DFT results

| compound | case | method | remark | result |
|---|---|---|---|---|
| Au(001)/P4mm-PbZr0.5Ti0.5O3(001)/Au(001) junction in short circuit | 16 cation planes thick, ending in (Zr,Ti)O2 below and PbO above, ordered alloy, fcc Au strained to fit the film, abrupt single-domain model, polarized toward the top interface, at the interface that the polarization points away from | r2SCAN+rVV10 | not checked against measurements | interplanar distance from the film's interfacial cation layer to the nearest electrode plane 2.54 Å; buckling Δz of the first electrode plane 0.03 Å; Bader charge per unit area of the electrode half nearer the interface 1.51 e/nm²; average Bader charge of the film's outermost O atoms -1.18 e; max. height of film O above the film's terminating cation layer 0.33 Å |
| short-circuited CoSi2(001)/Hf0.5Zr0.5O2(001)/CoSi2(001) capacitor with a ferroelectric Pca2_1 film and Si-terminated electrodes | 8 cation planes thick, ordered alloy, fluorite-type CoSi2 strained to fit the film, abrupt single-domain model, polarization counted from cubic fluorite, with 1/2 O removed for each outermost cation at its top interface, polarized toward the top interface, at the interface that the polarization points toward | r2SCAN+rVV10 | not checked against measurements; the electrode is strained by up to 5.1% | interplanar distance from the film's interfacial cation layer to the nearest electrode plane 2.22 Å; buckling Δz of the first electrode plane 0.13 Å; Bader charge per unit area of the electrode half nearer the interface -2.62 e/nm²; average Bader charge of the film's outermost O atoms -1.49 e; max. height of film O above the film's terminating cation layer 0.54 Å |
| a shorted capacitor of tetragonal (P42/nmc) HfO2 (100) between RuAl(110) electrodes | 8 cation planes thick, clamped to the polar phase's lattice, pseudocubic indices, fourfold axis in the plane along the polar phase's long axis, CsCl-type RuAl strained to fit the film, abrupt single-domain model, at the narrower of its two interfaces | r2SCAN+rVV10 | not checked against measurements; the film's middle turned polar; the film reconstructed here | interplanar distance from the film's interfacial cation layer to the nearest electrode plane 2.54 Å; buckling Δz of the first electrode plane 0.48 Å; Bader charge per unit area of the electrode half nearer the interface 2.65 e/nm²; average Bader charge of the film's outermost O atoms -1.42 e; max. height of film O above the film's terminating cation layer 1.25 Å |
| W(110)/wz-Al0.67Sc0.33N(0001)/W(110) heterostructure under short-circuit conditions | 8 cation planes thick, ordered alloy with zigzag chains of the rarer cation, bcc W strained to fit the film, abrupt single-domain model, with 2/3 N added for each outermost cation at its top interface, polarized away from the top interface, at the interface that the polarization points toward | r2SCAN+rVV10 | not checked against measurements; an electrode reconstructed | interplanar distance from the film's interfacial cation layer to the nearest electrode plane 2.61 Å; buckling Δz of the first electrode plane 0.36 Å; Bader charge per unit area of the electrode half nearer the interface -3.58 e/nm²; average Bader charge of the film's outermost N atoms -2.21 e; max. height of film N above the film's terminating cation layer -0.27 Å |
| a shorted capacitor of wurtzite Al0.67Sc0.33N (0001) between Mo(110) electrodes | 8 cation planes thick, ordered alloy with zigzag chains of the rarer cation, bcc Mo strained to fit the film, abrupt single-domain model, with Ta in place of the metal of the electrode's first plane at its top interface, polarized away from the top interface, at the interface that the polarization points toward | r2SCAN+rVV10 | not checked against measurements | interplanar distance from the film's interfacial cation layer to the nearest electrode plane 2.58 Å; buckling Δz of the first electrode plane 0.45 Å; Bader charge per unit area of the electrode half nearer the interface -3.32 e/nm²; average Bader charge of the film's outermost N atoms -2.21 e; max. height of film N above the film's terminating cation layer -0.32 Å |
| shorted metal-insulator-metal capacitor with WSi2(110) electrodes and a wurtzite Al0.86B0.14N(0001) dielectric | 8 cation planes thick, ordered alloy with zigzag chains of the rarer cation, tetragonal WSi2 strained to fit the film, single domain, at the interface that the polarization points away from | r2SCAN+rVV10 | not checked against measurements; an interface reacted | interplanar distance from the film's interfacial cation layer to the nearest electrode plane 2.73 Å; buckling Δz of the first electrode plane 0.67 Å; Bader charge per unit area of the electrode half nearer the interface 5.10 e/nm²; average Bader charge of the film's outermost N atoms -2.24 e; max. height of film N above the film's terminating cation layer 1.10 Å |
| (001)-oriented polar orthorhombic Hf0.5Zr0.5O2 (space group Pca2_1) between short-circuited tantalum-terminated TaN(111) electrodes | 8 cation planes thick, ordered alloy, rock-salt TaN strained to fit the film, abrupt single-domain model, polarization counted from cubic fluorite, with 1/2 O removed for each outermost cation at its top interface, polarized toward the top interface, at the interface that the polarization points toward | r2SCAN+rVV10 | not checked against measurements; an electrode reconstructed; the film reconstructed here | interplanar distance from the film's interfacial cation layer to the nearest electrode plane 2.48 Å; buckling Δz of the first electrode plane 0.44 Å; Bader charge per unit area of the electrode half nearer the interface -0.08 e/nm²; average Bader charge of the film's outermost O atoms -1.38 e; max. height of film O above the film's terminating cation layer 1.18 Å |
| a shorted capacitor of wurtzite Zn0.67Mg0.33O (0001) between Hf-ended HfN(111) electrodes | 8 cation planes thick, ordered alloy with zigzag chains of the rarer cation, rock-salt HfN strained to fit the film, single domain, at the interface that the polarization points toward | r2SCAN+rVV10 | not checked against measurements; an interface reacted | interplanar distance from the film's interfacial cation layer to the nearest electrode plane 3.14 Å; buckling Δz of the first electrode plane 0.01 Å; Bader charge per unit area of the electrode half nearer the interface 12.13 e/nm²; average Bader charge of the film's outermost O atoms -1.42 e; max. height of film O above the film's terminating cation layer 2.05 Å |
| MFM capacitor at V = 0 (film: Pca21 Hf0.5Zr0.5O2 (001), both electrodes: Mo (110)) | 8 cation planes thick, ordered alloy, bcc Mo strained to fit the film, abrupt single-domain model, polarization counted from cubic fluorite, with Sc in place of all the outermost cations and 1/2 O removed for each outermost cation at its top interface, polarized away from the top interface, at the interface that the polarization points away from | r2SCAN+rVV10 | not checked against measurements | interplanar distance from the film's interfacial cation layer to the nearest electrode plane 3.03 Å; buckling Δz of the first electrode plane 0.23 Å; Bader charge per unit area of the electrode half nearer the interface 1.41 e/nm²; average Bader charge of the film's outermost O atoms -1.21 e; max. height of film O above the film's terminating cation layer 1.84 Å |
| t-KNbO3(001) (space group P4mm) between Co-terminated CoAl(001) electrodes in short circuit | 16 cation planes thick, ending in NbO2 below and KO above, CsCl-type CoAl strained to fit the film, abrupt single-domain model, polarized toward the top interface, reached by spontaneous reversal from the opposite polarity, at the interface that the polarization points away from | r2SCAN+rVV10 | not checked against measurements | interplanar distance from the film's interfacial cation layer to the nearest electrode plane 1.95 Å; buckling Δz of the first electrode plane 0.00 Å; Bader charge per unit area of the electrode half nearer the interface 1.06 e/nm²; average Bader charge of the film's outermost O atoms -1.19 e; max. height of film O above the film's terminating cation layer 0.06 Å |
| short-circuited metal-ferroelectric-metal capacitor with (001)-oriented Pca21 Hf0.5Zr0.5O2 and RuAl(110) electrodes | 8 cation planes thick, ordered alloy, CsCl-type RuAl strained to fit the film, abrupt single-domain model, polarization counted from cubic fluorite, with 1/2 O added and 1/2 H added for each outermost cation at its top interface, polarized toward the top interface, at the interface that the polarization points away from | r2SCAN+rVV10 | not checked against measurements | interplanar distance from the film's interfacial cation layer to the nearest electrode plane 2.72 Å; buckling Δz of the first electrode plane 0.27 Å; Bader charge per unit area of the electrode half nearer the interface 3.97 e/nm²; average Bader charge of the film's outermost O atoms -1.39 e; max. height of film O above the film's terminating cation layer 1.57 Å |
| metal–ferroelectric–metal stack (P4mm PbZr0.5Ti0.5O3 (001) film, TiC (001) electrodes, short-circuited) | 17 cation planes thick, ending in PbO, ordered alloy, rock-salt TiC strained to fit the film, abrupt single-domain model, at the interface that the polarization points away from | r2SCAN+rVV10 | not checked against measurements; the electrode is strained by up to 7.7% | interplanar distance from the film's interfacial cation layer to the nearest electrode plane 2.79 Å; buckling Δz of the first electrode plane 0.95 Å; Bader charge per unit area of the electrode half nearer the interface 2.09 e/nm²; average Bader charge of the film's outermost O atoms -1.26 e; max. height of film O above the film's terminating cation layer 0.44 Å |
| a shorted capacitor of tetragonal (P4mm) KNbO3 (001) between V(001) electrodes | 16 cation planes thick, ending in NbO2 below and KO above, bcc V strained to fit the film, abrupt single-domain model, polarized away from the top interface, at the interface that the polarization points away from | r2SCAN+rVV10 | not checked against measurements; the electrode is strained by up to 5.8% | interplanar distance from the film's interfacial cation layer to the nearest electrode plane 2.48 Å; buckling Δz of the first electrode plane 0.56 Å; Bader charge per unit area of the electrode half nearer the interface 3.13 e/nm²; average Bader charge of the film's outermost O atoms -1.20 e; max. height of film O above the film's terminating cation layer 0.45 Å |
| MFM capacitor at V = 0 (film: Pca21 HfO2 (001), both electrodes: W (110)) | 8 cation planes thick, bcc W strained to fit the film, abrupt single-domain model, polarization counted from cubic fluorite, with 1/2 O added and 1/2 H added for each outermost cation at its top interface, polarized away from the top interface, at the interface that the polarization points toward | r2SCAN+rVV10 | not checked against measurements | interplanar distance from the film's interfacial cation layer to the nearest electrode plane 2.56 Å; buckling Δz of the first electrode plane 0.35 Å; Bader charge per unit area of the electrode half nearer the interface -0.14 e/nm²; average Bader charge of the film's outermost O atoms -1.26 e; max. height of film O above the film's terminating cation layer 0.87 Å |
| Ir(001)/P4mm-PbZr0.5Ti0.5O3(001)/Ir(001) junction in short circuit | 16 cation planes thick, ending in (Zr,Ti)O2 below and PbO above, ordered alloy, fcc Ir strained to fit the film, abrupt single-domain model, polarized toward the top interface, at the interface that the polarization points away from | r2SCAN+rVV10 | not checked against measurements | interplanar distance from the film's interfacial cation layer to the nearest electrode plane 2.35 Å; buckling Δz of the first electrode plane 0.00 Å; Bader charge per unit area of the electrode half nearer the interface 1.77 e/nm²; average Bader charge of the film's outermost O atoms -1.14 e; max. height of film O above the film's terminating cation layer 0.32 Å |
| a shorted capacitor of wurtzite Al0.67Sc0.33N (0001) between Ti-ended TiN(111) electrodes | 8 cation planes thick, ordered alloy with zigzag chains of the rarer cation, rock-salt TiN strained to fit the film, abrupt single-domain model, with 1/3 N removed and 1/3 O added for each outermost cation at its top interface, polarized toward the top interface, at the interface that the polarization points toward | r2SCAN+rVV10 | not checked against measurements; the electrode is strained by up to 5.6% | interplanar distance from the film's interfacial cation layer to the nearest electrode plane 2.58 Å; buckling Δz of the first electrode plane 0.13 Å; Bader charge per unit area of the electrode half nearer the interface 0.41 e/nm²; average Bader charge of the film's outermost N atoms -2.28 e; average Bader charge of the film's outermost O atoms -1.63 e; max. height of film N above the film's terminating cation layer -0.66 Å |